Sr4RuIrO8 (C2/m) by GGA-PBEsol → lattice constant a 13.21 angstrom, unit-cell parameter b 3.877 angstrom, c 7.747 angstrom, theoretical density 6.758 g/cm3, average nearest-neighbour interatomic distance 2.104 angstrom, angle β between the conventional lattice vectors a and c 107.1 deg
hexagonal close-packed ruthenium, P = 6 GPa by GGA-PBEsol → lattice constant a 2.677 angstrom, c 4.221 angstrom, theoretical density 12.82 g/cm3, average nearest-neighbour interatomic distance 2.616 angstrom, shortest center-to-vertex distance in the Ru coordination polyhedron 2.616 angstrom, largest Ru–ligand distance in the first coordination shell 2.677 angstrom; vs lab value: Ru (hcp, P63/mmc) at ambient pressure: a = 2.704, c = 4.282 Å (298 K); Ru (hexagonal, P63/mmc) at ambient pressure: density = 12.3 g/cm³ (298 K)
Li2SnWO6 (P4/m) by GGA-PBEsol → lattice constant a 5.375 angstrom, c 3.889 angstrom, theoretical density 6.094 g/cm3, average nearest-neighbour interatomic distance 2.002 angstrom
AlTiO3 (P3m1), P = 4.5 GPa by r²SCAN → lattice constant a 3.006 angstrom, c 6.552 angstrom, theoretical density 3.979 g/cm3, average nearest-neighbour interatomic distance 1.847 angstrom, average Ti-site bond length (6 nearest neighbors) 2.054 angstrom
AlBN2 (Amm2) by rev-vdW-DF2 → lattice constant a 2.790 angstrom, unit-cell parameter b 6.147 angstrom, c 4.999 angstrom, theoretical density 2.549 g/cm3, average nearest-neighbour interatomic distance 1.538 angstrom, shortest center-to-vertex distance in the N coordination polyhedron 1.421 angstrom
Pb2MnO3F (P4/nmm) by PBE+U → lattice constant a 3.882 angstrom, c 13.90 angstrom
InGaScAlO6 (Cm), P = 5 GPa by GGA-PBE → lattice constant a 12.71 angstrom, unit-cell parameter b 3.194 angstrom, c 5.995 angstrom, theoretical density 4.951 g/cm3, average nearest-neighbour interatomic distance 1.897 angstrom, shortest center-to-vertex distance in the O coordination polyhedron 1.807 angstrom
TaNbS4 (P-3m1) by PBE+D3(BJ) → lattice constant a 3.325 angstrom, c 23.07 angstrom, theoretical density 6.047 g/cm3, average nearest-neighbour interatomic distance 2.466 angstrom
CdGeSb2Te5 (P3m1), +2% biaxial strain in the (0001) plane by rev-vdW-DF2 → lattice constant a 4.406 angstrom, c 16.50 angstrom, theoretical density 6.384 g/cm3, average nearest-neighbour interatomic distance 3.036 angstrom, shortest center-to-vertex distance in the Cd coordination polyhedron 3.046 angstrom, largest Cd–ligand distance in the first coordination shell 3.056 angstrom
GeSi5N8 (Pm), -0.8% isotropic strain within the (010) plane by LDA → lattice constant a 7.579 angstrom, unit-cell parameter b 2.935 angstrom, c 7.601 angstrom, theoretical density 3.679 g/cm3, average nearest-neighbour interatomic distance 1.725 angstrom, shortest center-to-vertex distance in the N coordination polyhedron 1.705 angstrom
ilmenite CdTiO3 (R-3) by GGA-PBEsol → lattice constant a 5.242 angstrom, c 14.85 angstrom, theoretical density 5.873 g/cm3, average nearest-neighbour interatomic distance 1.950 angstrom, shortest center-to-vertex distance in the Cd coordination polyhedron 2.219 angstrom, largest Cd–ligand distance in the first coordination shell 2.411 angstrom; vs lab value: a = 5.248, c = 14.906 Å (ilmenite, low-temperature form), density = 5.8 g/cm³ (ilmenite)
ScGe2NbO6 (Amm2), -2% isotropic strain within the (001) plane by GGA-PBE → lattice constant a 7.767 angstrom, unit-cell parameter b 5.765 angstrom, c 6.165 angstrom, theoretical density 4.561 g/cm3, average nearest-neighbour interatomic distance 1.927 angstrom, shortest center-to-vertex distance in the Nb coordination polyhedron 1.823 angstrom
PbBi (C2/m), -1.6% isotropic strain within the (001) plane by GGA-PBE → lattice constant a 15.69 angstrom, unit-cell parameter b 4.669 angstrom, c 7.741 angstrom, theoretical density 9.843 g/cm3, average nearest-neighbour interatomic distance 3.200 angstrom, shortest center-to-vertex distance in the Pb coordination polyhedron 3.183 angstrom
Ti2Sn2S5Se3 (Pm), -2.4% uniaxial strain along [100] by r2SCAN+D3(BJ) → lattice constant a 6.207 angstrom, unit-cell parameter b 3.605 angstrom, c 11.96 angstrom, theoretical density 4.534 g/cm3, average nearest-neighbour interatomic distance 2.497 angstrom, shortest center-to-vertex distance in the Sn coordination polyhedron 2.539 angstrom
Al2B3N3P2 (Cm), P = 10 GPa by r²SCAN → lattice constant a 9.611 angstrom, unit-cell parameter b 3.016 angstrom, c 7.438 angstrom, theoretical density 3.278 g/cm3, average nearest-neighbour interatomic distance 1.691 angstrom, shortest center-to-vertex distance in the Al coordination polyhedron 1.850 angstrom
PtNi2 (Immm), [100] axis strained uniaxially by -3% by GGA-PBEsol → lattice constant a 2.553 angstrom, unit-cell parameter b 3.621 angstrom, c 7.755 angstrom, theoretical density 14.48 g/cm3, average nearest-neighbour interatomic distance 2.542 angstrom, shortest center-to-vertex distance in the Pt coordination polyhedron 2.553 angstrom